First-principles data

Within RPBE//rev-vdW-DF2, the step RuCl2(CO)3* + H* → RuCl(CO)3* + HCl* on Ru(0001) with a preadsorbed H coverage of 9.8 nm⁻² (slab area 1.02 × 10⁻¹⁴ cm² per cell) (remark: the barrier may be too high, as the path starts above the reactants' lowest state; the barrier may be too low, as DFT didn't follow the whole path; DFT didn't follow the whole path) is found to have an activation energy E<sub>a</sub> (reference: reactants adsorbed separately) of 1.23 eV.
Within PBE0-D3(BJ)/SMD//B3LYP-D4, the Si–Si bond-breaking reaction between HF and the silicon model molecule SiF<sub>3</sub>-SiF<sub>3</sub> in H2O solution (3 additional explicit water molecules, 1 M etchant, associative mechanism) (remark: this method missed its lab check; no saddle was found, so a constrained structure stands in for it) is found to have a Gibbs free energy ΔG at 25 °C of the second transition state, in which the Si–Si bond breaks, referenced to infinitely separated reactants of 46.8 kJ/mol.
Within r2SCAN+rVV10 on rev-vdW-DF2 geometries, an ordered monolayer of the carboxylic acid C13H23F3O2 (R-COOH → RCOO* + ½ H2, R = 12,12,12-trifluorododecyl) on bare RuAl(110) (3.99 molecules per nm², 1 per cell) (remark: this kind of calculation missed its lab check; r2SCAN+rVV10's magnetism here may be an artefact; such changes were mostly too negative) is found to have an overlayer-induced change in work function ΔW of 0.11 eV.
An O atom (neighbours In at 2.04 Å (which has 5 O), In at 2.12 Å (6 O), In at 2.23 Å (6 O), Zn at 2.25 Å (5 O); 3.05 Å from the defect) at an O vacancy (charge +2; the missing O was bonded to 2 In, 1 Ga and 1 Zn; nearest metals In at 2.3 Å, Zn at 2.5 Å, Ga at 2.8 Å, In at 2.8 Å and Ga at 3.0 Å) in amorphous In-Ga-Zn oxide (In:Ga:Zn = 1:1:2) (1 eV broadening, energy scale calibrated to ZnO's measured peak) was studied in LAK with a full core hole on r2SCAN geometries (remark: not checked against measurements; a learned potential made the glass), where its O K-edge XAS peak cross-section (1st of 3 peaks) equals 0.91 Mb, its O K-edge XAS peak cross-section (peak 2 of 3) equals 0.74 Mb and its O K-edge XANES peak cross-section (peak 3 of 3) equals 0.56 Mb.
Within r2SCAN+rVV10, the band of the rock of NH2 bonded to Si (mixed with the antisymmetric Si-N stretch of NH bonded to two Si; 3 modes per cell) at the reacting site before the step N-H* + Hf(OMe)4 → N-Hf(OMe)3* + MeOH on β-Si<sub>3</sub>N<sub>4</sub>(0001) covered with NH<sub>2</sub> (6.0 nm⁻²) and NH (6.0 nm⁻²) (simulation cell of 1.5 nm²) (remark: not checked against measurements; less sure, as it couples to atoms that were held) is found to have an integrated IR absorption intensity per cell, polarised along the surface normal of 7.5 km/mol.
The Co<sub>i</sub> defect in zinc-blende BP [F-43m, No. 216] (charge state +1, 2 unpaired electrons, free-carrier scattering neglected) was studied in r2SCAN + T-matrix and Boltzmann transport (remark: this method missed its lab check on dopants that give free carriers; leaves out scattering by the defect's spin or reorientation), where its phononic thermal conductivity at 300 K with 1 × 10¹⁷ defects per cubic centimeter equals 469 W m⁻¹ K⁻¹, its lattice thermal conductivity (LTC) with 1 × 10^18 defects/cm^3 at T = 300 K equals 445 W m⁻¹ K⁻¹, its phononic thermal conductivity at 300 K with 1 × 10¹⁹ defects per cubic centimetre equals 345 W m⁻¹ K⁻¹, its k<sub>ph</sub> (300 K, defect conc. 1e20 cm⁻³) equals 178 W m⁻¹ K⁻¹ and its phononic thermal conductivity at 300 K with 1 × 10²¹ defects per cubic centimetre equals 61.2 W m⁻¹ K⁻¹.
Within rev-vdW-DF2, a 4-atom Ir cluster on bare monoclinic WO3(001) (lowest form found, unreacted with the surface) (remark: the same calculation in r2SCAN+rVV10 missed its lab check; an atom lies within the surface) is found to have an E<sub>b</sub>/n relative to isolated adatoms (positive = attractive) of 1.22 eV and an energy cost of splitting off one atom as an isolated adatom of 2.73 eV.
Within r2SCAN + T-matrix and Boltzmann transport, Fe on C's site in C [Fd-3m] (charge +1, 1 unpaired electron, no free-carrier scattering, 1e20 defects/cm³) (remark: this method missed its lab check on dopants that give free carriers; leaves out scattering by the defect's spin or reorientation) is found to have a lattice contribution to the thermal conductivity at 200 K of 986 W m⁻¹ K⁻¹, a lattice contribution to the thermal conductivity at 400 K of 529 W m⁻¹ K⁻¹ and a lattice contribution to the thermal conductivity at 600 K of 450 W m⁻¹ K⁻¹.
Within DFT (r2SCAN), Co_Al at the Σ5 (210)[001] STGB of CsCl-type NiAl (solute on the Al site 2.1 Å away from the interface plane, boundary area of 0.73 nm² per solute atom) (remark: not checked against measurements) is found to have a segregation energy E<sub>seg</sub> (zero: solute substituting in bulk NiAl, negative: bound) of -0.03 eV.
aq. Cl<sub>2</sub> oxidation of In(OH)<sub>2</sub>(H<sub>2</sub>O)-AsH<sub>2</sub> (In-As bond, InAs cluster model) (3 extra explicit H2O, [etchant] = 1 M, multistep oxidation pathway) was studied in r2SCAN-D4/SMD//B3LYP-D4 (remark: this method missed its lab check; includes the metal's uptake of water; the metal may hold too few waters), where its Gibbs energy of the first intermediate relative to the separated reactants (with the bond whole and a new group other than water on the metal after the oxidant has split, 25 °C) equals -252.3 kJ/mol and its Gibbs energy of the second intermediate relative to the separated reactants (with the bond whole and a new group other than water on the metal after the oxidant has split, 25 °C) equals -251.6 kJ/mol.
gaseous MoOCl(NEt2) (name: chloro(diethylamido)oxomolybdenum) was studied in binary-encounter-Bethe (BEB) theory on G0W0 levels//ωB97X-D3(BJ) (remark: not checked against measurements; a ground state's spin is unsure), where its total electron-impact ionization cross section at 50 eV equals 22.8 Å², its total electron-impact ionization cross section at 70 eV equals 24.1 Å², its total electron-impact ionization cross section at 100 eV equals 23.5 Å², its total electron-impact ionization cross section at 200 eV equals 18.8 Å², its total electron-impact ionization cross section at 500 eV equals 11.1 Å² and its total electron-impact ionization cross section at 1000 eV equals 6.72 Å².
gaseous Ni(CO)3(PMe3) (name: tricarbonyl(trimethylphosphine)nickel) was studied in PBE0-D3(BJ)//ωB97X-D3(BJ) (remark: not checked against measurements; the ion is at best metastable), where its VDE (anion optimizes to a loose complex of fragments) equals 1.49 eV.
The reaction O(surface) + F2(g) → 2 F(surface) + 1/2 O2(g) on originally unterminated anatase TiO<sub>2</sub>(001) in which 7.0 oxygen atoms per nm² have each been exchanged for 2 fluorine (cell area 1.28 nm²) was studied in r2SCAN+rVV10 (remark: not checked against measurements; the starting surface has a lower form), where its coverage-averaged reaction energy, 0 → this coverage equals -5.08 eV.
the S-decorated •Si≡Si_3 center in the near-interface region of a HfO<sub>2</sub>/Si(001) stack (0.6 Å inside the Si from interface 1, where its top (001) surface meets HfO<sub>2</sub>) was studied in HISS (remark: one site in one model; the site was built around H, so may be tight; a lower structure may be missing; the passivant also bonds to other atoms; the defect moves or rebonds away from this site; not checked against measurements), where its passivation reaction energy (negative if exothermic) exchanging atoms with orthorhombic S8 (Fermi level at mid-gap of Si) equals -1.25 eV and its ΔE<sub>r</sub> of passivation by H<sub>2</sub>S releasing H<sub>2</sub> (ΔE<sub>r</sub> < 0 exothermic), E<sub>F</sub> = midgap of Si equals -0.75 eV.
Within CCSD(T)//ωB97X-D3(BJ), Cl⁻ formation from gaseous NbCl<sub>5</sub>(AsH<sub>3</sub>) by electron-induced ion-pair dissociation, leaving NbCl<sub>4</sub>(AsH<sub>3</sub>)⁺ (remark: not checked against measurements) is found to have a thermochemical onset at 0 K of 6.82 eV.
a zb-Al<sub>0.75</sub>Sc<sub>0.25</sub>N supercell whose cation sublattice is 8.33% silicon and whose anion sublattice is 8.33% carbon (unstressed, disorder represented by a single Al<sub>32</sub>Sc<sub>12</sub>Si<sub>4</sub>C<sub>4</sub>N<sub>44</sub> quasirandom cell) was studied in r2SCAN+rVV10 (remark: not checked against measurements), where its unit-cell edge length a equals 4.489 angstrom.
Within r2SCAN ΔSCF, Ga<sub>Zr</sub>–C<sub>O</sub> in monoclinic ZrO<sub>2</sub> (charge +3, on the O site with 3 Zr at 2.05 to 2.16 Å, atom: C with 2 O at 1.28 Å and 1 Ga at 1.92 Å, part of the defect) (remark: such values missed their lab check; less sure, as charge may have moved towards the hole) is found to have a C 1s core-level binding energy shift relative to interstitial C in charge state +4 of -3.13 eV and a final-state component of the C 1s CLS (vs. C_i with q = +4) of -0.34 eV.
A Ga atom (in C2H6Ga; bonded to 2 C, and to Ge of the surface) of reacted GaMe3 (split into C2H6Ga (on Ge) and CH3 (on Ge)) on 2×1-reconstructed Ge(100) slab with both atoms of every dimer singly H-terminated (θ = 0.78 nm⁻²) was studied in HSE06 ΔSCF on r2SCAN+rVV10 geometries (remark: its lab check passed, but had no case like this; its calibration, in a metal, may not carry over; other products may be lower), where its Ga 2p3/2 core ionization energy (relative to the vacuum level of the surface with no adsorbate, calibrated using one experimental peak) equals 1121.93 eV.
Vacancy-mediated migration of beryllium in TaC [Fm-3m, No. 225] (substitutional on the C site, paired with V_C) was studied in RPBE on r2SCAN geometries (remark: not checked against measurements; activation energies built on it missed their lab check), where its 3D migration barrier equals 2.64 eV and its peak energy of the highest impurity–vacancy exchange step, measured from the most strongly bound impurity–vacancy pair equals 2.64 eV.
A surface Ta atom (bonded to 4 N, and to C of the adsorbate; 0.7 Å below the adsorbate-free surface's top heavy atom; one of 2 alike) beside reacted CF2 (split into C (on N and Ta) and 2 × F (on Ta)) on bare cubic TaN(100), distorted (coverage 0.65 per nm²) was studied in r2SCAN ΔSCF on r2SCAN+rVV10 geometries (remark: its lab check passed, but had no case like this; the thin slab distorts; the surface is metastable, as it has a lower form; the slab is probably too thin, so it may be 0.4 eV off; other products may be lower), where its Ta 4f7/2 relative binding energy (substrate line set to zero) equals -0.39 eV, its Ta 4f7/2 initial-state shift vs. the substrate line equals -0.51 eV and its core-hole screening contribution to the Ta 4f7/2 BE shift relative to the substrate signal equals 0.12 eV.
Within hybrid DFT (HSE06), oxygen vacancy near the interface of silicon (001) with Si<sub>2</sub>N<sub>2</sub>O (layer: amorphous Si<sub>2</sub>N<sub>2</sub>O, distance from interface 1: 4.0 Å, bonded atoms: 2 Si) (remark: one site in one model; shallow levels aren't counted) is found to have an equilibrium charge state for any Fermi level position in the Si gap of 0.00 e.
The Si<sub>i</sub> defect in Ni<sub>2</sub>Si [Pnma, No. 62] was studied in RPBE (remark: the same calculation in r2SCAN missed its lab check on diffusion in compounds; its lowest form is Si on Ni's site plus Ni interstitial), where its energy of the saddle point for a-axis diffusion above the unreconstructed defect configuration equals 0.37 eV.
the reaction ScCp2Cl* → ScCp2* + Cl* on Al/Sc-terminated Al3Sc(111) precovered with 6.9 Cl per nm² (A = 2.03 nm²) was studied in optB88-vdW//rev-vdW-DF2 (remark: the same calculation in rev-vdW-DF2 missed its lab check on clean surfaces' barriers; the barrier may be too high, as the path starts above the reactants' lowest state), where its ΔE<sub>a</sub>,app (covered − clean), with gas-phase reference states equals 0.80 eV.
the reaction Mo(C6H6)(CO)3* → Mo(CO)3* + C6H6* on Mo(110) precovered with 9.1 NH per nm² (1.75 nm² cell) was studied in rev-vdW-DF2 (remark: this method missed its lab check on clean surfaces' barriers; the layer rearranges into a lower form than its reference; counts from the reactant's rearranged layer; the top may be too high, as its layer is in a higher form than the reactant's; only an estimate, as no saddle converged), where its transition-state energy relative to the adsorbed reactant equals 2.14 eV.